{"formula": "Cr7Ge", "sg": "Pm-3", "xc": "PET-OMat-S (machine-learned potential)", "Voigt–Reuss–Hill shear modulus [GPa]": 102.2, "VRH Young's modulus [GPa]": 265.3, "second-order elastic constant C11 [GPa]": 386.8, "second-order elastic constant C12 [GPa]": 134.7, "second-order elastic constant C44 [GPa]": 88.80, "νH": 0.298}
{"formula": "AlScCdS2Te2", "sg": "C2", "xc": "PET-OMat-S (machine-learned potential)", "Voigt–Reuss–Hill shear modulus [GPa]": 11.72, "VRH Young's modulus [GPa]": 30.39, "νH": 0.296, "isotropic aggregate VP [km/s]": 3.224, "polycrystalline transverse sound velocity [km/s]": 1.734, "elastic-constant Debye temperature TD [K]": 184.2}
{"formula": "cesium iron fluoride (Cs2FeF5)", "sg": "P4/mmm", "xc": "PET-OMat-S (machine-learned potential)", "Voigt–Reuss–Hill shear modulus [GPa]": 11.38, "VRH Young's modulus [GPa]": 28.88, "highest Γ-point phonon frequency of the simulation cell [cm⁻¹]": 491.3, "νH": 0.269, "isotropic aggregate VP [km/s]": 3.093, "polycrystalline transverse sound velocity [km/s]": 1.739}
{"formula": "intermetallic TaW2Mo3", "sg": "I4/mmm", "xc": "PET-MAD-S 1.6 (machine-learned potential)", "Voigt–Reuss–Hill shear modulus [GPa]": 96.87, "VRH Young's modulus [GPa]": 252.0, "second-order elastic constant C11 [GPa]": 338.7, "second-order elastic constant C12 [GPa]": 147.8, "second-order elastic constant C13 [GPa]": 145.7, "second-order elastic constant C33 [GPa]": 341.0}
{"formula": "KInSe", "sg": "Cmcm", "xc": "PET-MAD-S 1.6 (machine-learned potential)", "Voigt–Reuss–Hill shear modulus [GPa]": 14.94, "VRH Young's modulus [GPa]": 37.81, "νH": 0.266, "isotropic aggregate VP [km/s]": 3.381, "polycrystalline transverse sound velocity [km/s]": 1.910, "elastic-constant Debye temperature TD [K]": 200.3}
{"formula": "intermetallic FePd7", "sg": "Fm-3m", "xc": "SevenNet-0 (machine-learned potential)", "Voigt–Reuss–Hill shear modulus [GPa]": 41.40, "VRH Young's modulus [GPa]": 114.6, "second-order elastic constant C11 [GPa]": 189.1, "second-order elastic constant C12 [GPa]": 152.1, "second-order elastic constant C44 [GPa]": 70.41, "νH": 0.384}
{"formula": "Cr2ZrSiC4", "sg": "P3m1", "xc": "MACE-MPA-0 (machine-learned potential)", "Voigt–Reuss–Hill shear modulus [GPa]": 49.30, "VRH Young's modulus [GPa]": 133.1, "second-order elastic constant C11 [GPa]": 213.9, "second-order elastic constant C12 [GPa]": 129.6, "second-order elastic constant C13 [GPa]": 90.12, "second-order elastic constant C33 [GPa]": 287.9}
{"formula": "silver cadmium indium selenide (AgCd2InSe4)", "sg": "Cm", "xc": "PET-MAD-S 1.6 (machine-learned potential)", "Voigt–Reuss–Hill shear modulus [GPa]": 12.53, "VRH Young's modulus [GPa]": 34.34, "νH": 0.371, "isotropic aggregate VP [km/s]": 3.307, "polycrystalline transverse sound velocity [km/s]": 1.499, "elastic-constant Debye temperature TD [K]": 164.9}
{"formula": "Sr2RhZn", "sg": "P21/m", "xc": "SevenNet-l3i5 (machine-learned potential)", "Voigt–Reuss–Hill shear modulus [GPa]": 12.94, "VRH Young's modulus [GPa]": 33.47, "energy relative to the R3m phase [meV per atom]": 128.3, "νH": 0.293, "isotropic aggregate VP [km/s]": 2.997, "polycrystalline transverse sound velocity [km/s]": 1.621}
{"formula": "NaLiZnS2", "sg": "P3m1", "xc": "hybrid DFT (HSE06)", "Voigt–Reuss–Hill shear modulus [GPa]": 24.98, "VRH Young's modulus [GPa]": 62.64, "νH": 0.254, "isotropic aggregate VP [km/s]": 5.134, "polycrystalline transverse sound velocity [km/s]": 2.949, "elastic-constant Debye temperature TD [K]": 369.1}
{"formula": "AlHgNO", "sg": "Pmma", "xc": "MACE-MPA-0 (machine-learned potential)", "Voigt–Reuss–Hill shear modulus [GPa]": 30.64, "VRH Young's modulus [GPa]": 82.20, "νH": 0.342, "isotropic aggregate VP [km/s]": 4.376, "polycrystalline transverse sound velocity [km/s]": 2.147, "elastic-constant Debye temperature TD [K]": 284.4}
{"formula": "CsAgBr2", "sg": "P4/nmm", "xc": "PET-OMAD-S (machine-learned potential)", "Voigt–Reuss–Hill shear modulus [GPa]": 4.38, "VRH Young's modulus [GPa]": 12.18, "second-order elastic constant C11 [GPa]": 24.39, "second-order elastic constant C12 [GPa]": 23.55, "second-order elastic constant C13 [GPa]": 9.44, "second-order elastic constant C33 [GPa]": 33.45}
{"formula": "intermetallic Ta7W", "sg": "R-3m", "xc": "EAM (force field)", "Voigt–Reuss–Hill shear modulus [GPa]": 76.17, "VRH Young's modulus [GPa]": 203.4, "second-order elastic constant C11 [GPa]": 317.3, "second-order elastic constant C12 [GPa]": 156.7, "second-order elastic constant C13 [GPa]": 144.1, "second-order elastic constant C33 [GPa]": 325.6}
{"formula": "calcium hafnium sulfide (Ca6HfS8)", "sg": "Fm-3m", "xc": "MACE-MPA-0 (machine-learned potential)", "Voigt–Reuss–Hill shear modulus [GPa]": 32.95, "VRH Young's modulus [GPa]": 81.25, "second-order elastic constant C11 [GPa]": 105.2, "second-order elastic constant C12 [GPa]": 23.42, "second-order elastic constant C44 [GPa]": 28.52, "νH": 0.233}
{"formula": "LuI3O9", "sg": "P21/c", "xc": "DFT (PBEsol)", "Voigt–Reuss–Hill shear modulus [GPa]": 28.35, "VRH Young's modulus [GPa]": 66.11, "νH": 0.166, "isotropic aggregate VP [km/s]": 3.362, "polycrystalline transverse sound velocity [km/s]": 2.127}
{"formula": "Ti2Pd2Co2ZnAl", "sg": "P-4m2", "xc": "SevenNet-0 (machine-learned potential)", "Voigt–Reuss–Hill shear modulus [GPa]": 30.13, "VRH Young's modulus [GPa]": 84.95, "second-order elastic constant C11 [GPa]": 186.2, "second-order elastic constant C12 [GPa]": 127.3, "second-order elastic constant C13 [GPa]": 151.7, "second-order elastic constant C33 [GPa]": 185.5}
{"formula": "manganese gallium silicide (Mn5Ga2Si)", "sg": "I4/mmm", "xc": "PET-OMat-S (machine-learned potential)", "Voigt–Reuss–Hill shear modulus [GPa]": 82.78, "VRH Young's modulus [GPa]": 207.5, "νH": 0.253, "isotropic aggregate VP [km/s]": 5.805, "polycrystalline transverse sound velocity [km/s]": 3.337, "elastic-constant Debye temperature TD [K]": 477.4}
{"formula": "HfVMo2N4", "sg": "P3m1", "xc": "PET-MAD-S 1.6 (machine-learned potential)", "Voigt–Reuss–Hill shear modulus [GPa]": 173.1, "VRH Young's modulus [GPa]": 433.8, "second-order elastic constant C11 [GPa]": 442.7, "second-order elastic constant C12 [GPa]": 160.0, "second-order elastic constant C13 [GPa]": 221.5, "second-order elastic constant C33 [GPa]": 592.4}
{"formula": "ordered GaTe0.5S0.5", "sg": "P4/mmm", "xc": "MACE-MPA-0 (machine-learned potential)", "Voigt–Reuss–Hill shear modulus [GPa]": 25.90, "VRH Young's modulus [GPa]": 67.20, "second-order elastic constant C11 [GPa]": 90.53, "second-order elastic constant C12 [GPa]": 43.51, "second-order elastic constant C13 [GPa]": 30.75, "second-order elastic constant C33 [GPa]": 106.2}
{"formula": "intermetallic V2Al5Fe", "sg": "Cmmm", "xc": "MACE-MPA-0 (machine-learned potential)", "Voigt–Reuss–Hill shear modulus [GPa]": 54.91, "VRH Young's modulus [GPa]": 142.5, "νH": 0.298, "isotropic aggregate VP [km/s]": 6.660, "polycrystalline transverse sound velocity [km/s]": 3.574, "elastic-constant Debye temperature TD [K]": 491.5}
{"formula": "rubidium calcium magnesium antimonide (Rb2CaMgSb2)", "sg": "P-4m2", "xc": "DFT (PBEsol)", "Voigt–Reuss–Hill shear modulus [GPa]": 11.97, "VRH Young's modulus [GPa]": 30.22, "second-order elastic constant C11 [GPa]": 43.80, "second-order elastic constant C12 [GPa]": 9.36, "second-order elastic constant C13 [GPa]": 13.27}
{"formula": "NaAuSe2", "sg": "C2/m", "xc": "MACE-MPA-0 (machine-learned potential)", "Voigt–Reuss–Hill shear modulus [GPa]": 12.02, "VRH Young's modulus [GPa]": 31.93, "νH": 0.328, "isotropic aggregate VP [km/s]": 2.881, "polycrystalline transverse sound velocity [km/s]": 1.456, "elastic-constant Debye temperature TD [K]": 160.7}
{"formula": "LiH2OCl", "sg": "Pmma", "xc": "MACE-MPA-0+D3(BJ) (machine-learned potential)", "Voigt–Reuss–Hill shear modulus [GPa]": 15.78, "VRH Young's modulus [GPa]": 40.52, "νH": 0.284, "isotropic aggregate VP [km/s]": 5.489, "polycrystalline transverse sound velocity [km/s]": 3.015, "elastic-constant Debye temperature TD [K]": 442.6}
{"formula": "CuKCs4O2Te", "sg": "P4/mmm", "xc": "SevenNet-l3i5 (machine-learned potential)", "Voigt–Reuss–Hill shear modulus [GPa]": 7.10, "VRH Young's modulus [GPa]": 18.70, "second-order elastic constant C11 [GPa]": 30.56, "second-order elastic constant C12 [GPa]": 8.23, "second-order elastic constant C13 [GPa]": 10.01, "second-order elastic constant C33 [GPa]": 35.83}